First-principles data

| Crystal | System | Theory | Remark | Result |
|---|---|---|---|---|
| Si(100)-2×1 with the dangling bond of every dimer atom saturated by one Cl | etch step Cl(g) → Cl (on the site's own Si), with the surface's Ge-Si parted (the first reaction of Cl• near the Si-Si back bond of (*Ge)(*Si)SiCl2; once the site has reacted with 1 Cl2; Ge in place of one of the site's Si neighbours), lateral cell size: 1.18 nm² | transition-state theory on r2SCAN+rVV10 | this method missed its lab check on barriers; another bond may react more easily; includes the strain of a crowded layer; semilocal DFT tends to lower or remove radicals' barriers | log10(k/s⁻¹) for barrier crossing from the adsorbed state at 25 °C 10.7; log10(k/s⁻¹) for barrier crossing from the adsorbed state at 250 °C 11.3; log10(k/s⁻¹) for barrier crossing from the adsorbed state at 600 °C 11.6 |
| α-cristobalite SiO2(101) surface with 4.9 single silanol groups/nm² | reaction O-H* + GeCl4 + pyridine → O-GeCl3* + pyridine·HCl (first ligand exchange), computational cell spanning 1.63 nm^2 | transition-state theory on rev-vdW-DF2//r2SCAN+rVV10 | r2SCAN+rVV10 missed its lab check on barriers; the products lie above the transition state | log10(k/s⁻¹) from the adsorbed state at 100 °C 5.3; log10(k/s⁻¹) from the adsorbed state at 200 °C 6.6; log10(k/s⁻¹) from the adsorbed state at 300 °C 7.5; log10(k/s⁻¹) from the adsorbed state at 400 °C 8.1 |
| amorphous Al2O3 with 7.2 F/nm² | ligand transfer F* + AlCl3 → Cl* + AlFCl2, which hands Cl to a top Al atom (originally bonded to 2 O and 2 F), in-plane supercell area: 1.11 nm2 | transition-state theory on rev-vdW-DF2//r2SCAN+rVV10 | r2SCAN+rVV10 missed its lab check on barriers; one patch of a glass that a learned potential made; the barrier may be largely the molecule's release from another site; the products lie above the transition state; the surface is metastable, as it has a lower form | log10(k/s⁻¹) from the adsorbed state at 150 °C 2.3; log10(k/s⁻¹) from the adsorbed state at 250 °C 4.2; log10(k/s⁻¹) from the adsorbed state at 350 °C 5.5 |
| β-Si3N4(0001) with 6.0 × 10¹⁴ Si-H and 6.0 × 10¹⁴ NH cm⁻² | etch step (*N)2(*NH)SiH + HF(g) + H2O(g) → (*N)2SiHF···*NH2 + H2O(g) (HF adding across the Si-N back bond (to *NH), with H2O as the proton's relay), lateral cell size: 1.50 nm² | transition-state theory on rev-vdW-DF2//r2SCAN+rVV10 | r2SCAN+rVV10 missed its lab check on barriers; a lower path may exist | log10(k/s⁻¹) for barrier crossing from the adsorbed state at 25 °C -5.2; log10(k/s⁻¹) for barrier crossing from the adsorbed state at 250 °C 1.7; log10(k/s⁻¹) for barrier crossing from the adsorbed state at 600 °C 5.3 |
| otherwise adsorbate-free Ge(001)-(2×1) | reaction Al(CH3)2* → AlCH3* + CH3* (decomposition of an adsorbed fragment; the group's CH3 moves to a surface Ge atom that is three or more bonds from its site, and its Al atom bonds to a surface Ge atom that is bonded to its site) at neighbouring atoms of two dimers in one row (Ge-Al(CH3)2 and Ge-CH3), 2.56 nm² simulation cell | transition-state theory on HSE06-D3(BJ)//r2SCAN+rVV10 | r2SCAN+rVV10 missed its lab check on barriers; a higher saddle may lie on the way; may be too high, as neighbouring dimers tilt alike at a saddle; the surface rearranged as it relaxed | base-10 logarithm of the rate constant (s⁻¹) at 300 °C, with an intermediate as the initial state 6.7; base-10 logarithm of the rate constant (s⁻¹) at 400 °C, with an intermediate as the initial state 7.6; base-10 logarithm of the rate constant (s⁻¹) at 500 °C, with an intermediate as the initial state 8.3 |
| Si0.5Ge0.5(100) with coadsorbed OH (on every dimer Si) and H (on every dimer Ge) in an alternating-side pattern along the row | etch step (*GeH)(*Si)2Si(OH) + HF(g) + HF(g) → (*Si)2SiF(OH) + *GeH2 + HF(g) (HF breaking the Si-Ge dimer bond, with a second HF as the proton's relay), silicon atom with starting bonds of 1.66 Å to oxygen, 2.35 and 2.36 Å to silicon and 2.47 Å to germanium, losing the 2.47 Å bond, 1.22 nm² simulation cell | transition-state theory on RPBE//r2SCAN+rVV10 | r2SCAN+rVV10 missed its lab check on barriers; a higher saddle may lie on the way; one random arrangement of the alloy | log10(k/s⁻¹) for barrier crossing from the adsorbed state at 25 °C -9.2; log10(k/s⁻¹) for barrier crossing from the adsorbed state at 250 °C 0.2; log10(k/s⁻¹) for barrier crossing from the adsorbed state at 600 °C 5.2 |
| otherwise bare GaAs(110) | reaction H* + H* → H2(g) (recombinative desorption) at two top atoms that face each other across a trough (Ga-H and As-H), 1.35 nm² simulation cell | transition-state theory on r2SCAN+rVV10 | this method missed its lab check on barriers | log₁₀ of the first-order rate constant for barrier crossing at 400 °C, in s⁻¹ 8.5; log₁₀ of the first-order rate constant for barrier crossing at 550 °C, in s⁻¹ 9.3; log₁₀ of the first-order rate constant for barrier crossing at 700 °C, in s⁻¹ 9.9 |
| clean InN(0001)-(2×2) surface with In adatoms | reaction PH3(g) → PH2* + H* (dissociative adsorption; PH2 goes to the In rest atom and H to the In adatom) at an adatom and the nearest rest atom (bare In and bare In), 1.30 nm² simulation cell | transition-state theory on HSE06-D3(BJ)//r2SCAN+rVV10 | r2SCAN+rVV10 missed its lab check on barriers; its electronic state is in doubt; the surface has already gained unpaired spins | log10(k/s⁻¹) from the adsorbed state at 400 °C 7.7; log10(k/s⁻¹) from the adsorbed state at 550 °C 8.6; log10(k/s⁻¹) from the adsorbed state at 700 °C 9.2 |